{"compound": "F on strained Si(111) (ε = +1%)", "method": "Our DFT code (LDA)", "remark": "counted from the hydrogen-terminated face", "surface stress increment [N/m]": -0.354}
{"compound": "3C-SiC(111) C face with a mixed CN/P (2:1) termination at a strain of −3%", "method": "GGA-PBEsol", "remark": "counted from the hydrogen-terminated face", "surface stress increment [N/m]": -4.83}
{"compound": "Si-face 3C-SiC(111) terminated with 2/3 ML CN and 1/3 ML Sb", "method": "VASP (PBE)", "remark": "counted from the hydrogen-terminated face", "surface stress increment [N/m]": -5.65}
{"compound": "⅓ Cl + ⅓ F + ⅓ NC on Si(111) at +3% strain", "method": "Our DFT code (LDA)", "remark": "counted from the hydrogen-terminated face", "surface stress increment [N/m]": -0.0995}
{"compound": "Ge(111) surface with 2/3 ML of Br and 1/3 ML of H at a strain of +0.5%", "method": "VASP (PBE)", "remark": "counted from the hydrogen-terminated face", "surface stress increment [N/m]": -0.432}
{"compound": "zinc-blende SiC(111) with 66.7% H and 33.3% Cl coverage on the C face", "method": "VASP (PBE)", "remark": "counted from the hydrogen-terminated face", "surface stress increment [N/m]": -0.0868}
{"compound": "(111)-oriented diamond functionalized with one-third of a monolayer each of chlorine, fluorine and hydrogen", "method": "Our DFT code (LDA)", "remark": "counted from the hydrogen-terminated face", "surface stress increment [N/m]": -3.25}
{"compound": "Si(111) terminated with 2/3 OCH3 and 1/3 F under +1% strain", "method": "Our DFT code (LDA)", "remark": "counted from the hydrogen-terminated face", "surface stress increment [N/m]": -0.401}
{"compound": "C-face 3C-SiC(111) terminated with 2/3 ML CN and 1/3 ML As", "method": "GGA-PBEsol", "remark": "counted from the hydrogen-terminated face", "surface stress increment [N/m]": -6.38}
{"compound": "Ge(111) terminated with 2/3 CH3 and 1/3 H under +1% strain", "method": "GGA-PBEsol", "remark": "counted from the hydrogen-terminated face", "surface stress increment [N/m]": 0.00472}